## Cs2PuBr4Cl2 (C2/m)
r2SCAN+U results
average atomic basin volume of cesium from Bader analysis: 39.9 Å³
average atomic basin volume of plutonium from Bader analysis: 18.7 Å³
average atomic basin volume of bromine from Bader analysis: 40.3 Å³
average atomic basin volume of chlorine from Bader analysis: 34.8 Å³

## orthorhombic IrInSn3 intermetallic (Pmma)
r²SCAN results
average atomic basin volume of iridium from Bader analysis: 23.7 Å³
average atomic basin volume of indium from Bader analysis: 22.7 Å³
average atomic basin volume of tin from Bader analysis: 25.3 Å³

## rhombohedral K2TaTe3O12 (R-3m)
r²SCAN results
average atomic basin volume of potassium from Bader analysis: 23.8 Å³
average atomic basin volume of tantalum from Bader analysis: 9.0 Å³
average atomic basin volume of tellurium from Bader analysis: 9.0 Å³
average atomic basin volume of oxygen from Bader analysis: 15.6 Å³

## tetragonal CrPd5Ag2 intermetallic (I4/mmm)
r²SCAN results
average atomic basin volume of chromium from Bader analysis: 10.7 Å³
average atomic basin volume of palladium from Bader analysis: 16.2 Å³
average atomic basin volume of silver from Bader analysis: 15.6 Å³

## Au13Al5 (C2/m)
r²SCAN results
average atomic basin volume of gold from Bader analysis: 20.8 Å³
average atomic basin volume of aluminum from Bader analysis: 6.6 Å³

## orthorhombic zirconium tin telluride (ZrSnTe4) (Cmc21)
r2SCAN+rVV10 results
average atomic basin volume of zirconium from Bader analysis: 15.2 Å³
average atomic basin volume of tin from Bader analysis: 24.0 Å³
average atomic basin volume of tellurium from Bader analysis: 38.2 Å³

## Hg3VO2F6 (C2/m)
r2SCAN+U+rVV10 results
average atomic basin volume of mercury from Bader analysis: 21.8 Å³
average atomic basin volume of vanadium from Bader analysis: 6.4 Å³
average atomic basin volume of oxygen from Bader analysis: 13.9 Å³
average atomic basin volume of fluorine from Bader analysis: 13.6 Å³

## tetragonal francium protactinium oxide (Fr4Pa3O10) (I4/mmm)
r²SCAN results
average atomic basin volume of francium from Bader analysis: 34.2 Å³
average atomic basin volume of protactinium from Bader analysis: 15.8 Å³
average atomic basin volume of oxygen from Bader analysis: 14.9 Å³

## Pt9ZnSn2 (P4/mmm)
r²SCAN results
average atomic basin volume of platinum from Bader analysis: 17.0 Å³
average atomic basin volume of zinc from Bader analysis: 9.9 Å³
average atomic basin volume of tin from Bader analysis: 13.4 Å³

## tetragonal NbRh2Cu intermetallic (P4/mmm)
r²SCAN results
average atomic basin volume of niobium from Bader analysis: 12.2 Å³
average atomic basin volume of rhodium from Bader analysis: 16.2 Å³
average atomic basin volume of copper from Bader analysis: 11.4 Å³

## orthorhombic VNiPt intermetallic (Pmmm)
r²SCAN results
average atomic basin volume of vanadium from Bader analysis: 9.3 Å³
average atomic basin volume of nickel from Bader analysis: 11.7 Å³
average atomic basin volume of platinum from Bader analysis: 17.5 Å³

## hexagonal MgPd3Au2 intermetallic (P-62m)
r²SCAN results
average atomic basin volume of magnesium from Bader analysis: 5.5 Å³
average atomic basin volume of palladium from Bader analysis: 17.1 Å³
average atomic basin volume of gold from Bader analysis: 19.6 Å³

## tetragonal BaCu6Sn2 intermetallic (P4/mmm)
r²SCAN results
average atomic basin volume of barium from Bader analysis: 26.5 Å³
average atomic basin volume of copper from Bader analysis: 14.3 Å³
average atomic basin volume of tin from Bader analysis: 26.9 Å³

## orthorhombic silver chromium sulfide (Ag3CrS4) (Pmn21)
r²SCAN results
average atomic basin volume of silver from Bader analysis: 21.1 Å³
average atomic basin volume of chromium from Bader analysis: 10.5 Å³
average atomic basin volume of sulfur from Bader analysis: 25.0 Å³

## triclinic C12H12Cl3FN4O3S (P1)
r2SCAN+rVV10 results
average atomic basin volume of fluorine from Bader analysis: 15.4 Å³

## Mg5HgBr12 (C2/m)
r2SCAN+rVV10 results
average atomic basin volume of magnesium from Bader analysis: 5.9 Å³
average atomic basin volume of mercury from Bader analysis: 20.5 Å³
average atomic basin volume of bromine from Bader analysis: 36.3 Å³